At the r2SCAN level, CsBaInF6 (Imma) shows a mean electron mass of 0.65 m_e. At the r2SCAN level, Cs3Ba(AsO4)2 (C2/m) shows a mean electron mass of 4.40 m_e. According to r2SCAN+rVV10, Fr3P2Cl9 (P-3m1) has a mean electron mass of 0.66 m_e. According to r2SCAN+U, Mn2NbV3O12 (C2/m) has a mean electron mass of 2.60 m_e. According to r2SCAN+U+rVV10, Tl2MnCrBr6 (I4/m) has a mean electron mass of 2.80 m_e. According to r2SCAN, KS2AtO8 (C2/m) has a mean electron mass of 2.90 m_e. At the r2SCAN level, Be2C (Fm-3m) shows a mean electron mass of 0.30 m_e. According to r2SCAN+U, Zn2CrTa2O8 (P-1) has a mean electron mass of 4.40 m_e. At the r2SCAN level, Rb2TlInO4 (P2/m) shows a mean electron mass of 0.32 m_e. At the r2SCAN level, NaAcW2O8 (I-4) shows a mean electron mass of 2.50 m_e. At the r2SCAN level, SrBe2AsP (I4mm) shows a mean electron mass of 0.59 m_e. According to r2SCAN+U, ScCrTeO6 (P-31c) has a mean electron mass of 1.30 m_e. According to r2SCAN+U+rVV10, CrHCl4 (C2/c) has a mean electron mass of 43.00 m_e. According to r2SCAN+rVV10, NaPuCl5 (C2/c) has a mean electron mass of 26.00 m_e. At the r2SCAN+rVV10 level, K2Ag2HfTe4 (C222) shows a mean electron mass of 0.58 m_e. According to r2SCAN+rVV10, CsPu2Br6 (C2/m) has a mean electron mass of 23.00 m_e. According to r2SCAN+rVV10, ZrTe2Br5 (C2/m) has a mean electron mass of 1.20 m_e. At the r2SCAN+U level, CaNiGe2O6 (P21/c) shows a mean electron mass of 0.40 m_e. According to r2SCAN+U, NiVO4 (Cm) has a mean electron mass of 2.50 m_e. At the r2SCAN+U level, Ba3NiSb2O9 (P63mc) shows a mean electron mass of 0.35 m_e. At the r2SCAN level, LiYGe2O6 (C2/c) shows a mean electron mass of 0.48 m_e. According to r2SCAN, Cs2RbScF6 (Fm-3m) has a mean electron mass of 0.48 m_e. At the r2SCAN level, CaLu2O4 (Fd-3m) shows a mean electron mass of 0.42 m_e. According to r2SCAN, Cs2NaAgF6 (Fm-3m) has a mean electron mass of 3.90 m_e. At the r2SCAN+rVV10 level, K6O2S (C2/m) shows a mean electron mass of 0.46 m_e. According to r2SCAN, β-thulium disilicate has a mean electron mass of 0.51 m_e. At the r2SCAN+rVV10 level, NaScTe2 (R-3m) shows a mean electron mass of 0.65 m_e. According to r2SCAN, Pm(SeO3)Cl (Pnma) has a mean electron mass of 3.40 m_e. According to r2SCAN+U, C8H8N2Na2O14U (P-1) has a mean electron mass of 7.10 m_e. At the r2SCAN+rVV10 level, KIBr (C2/m) shows a mean electron mass of 1.10 m_e. According to r2SCAN, CmCd3P3 (P63/mmc) has a mean electron mass of 0.47 m_e. According to r2SCAN+rVV10, Li2Nb4O11 (C2/m) has a mean electron mass of 1.60 m_e.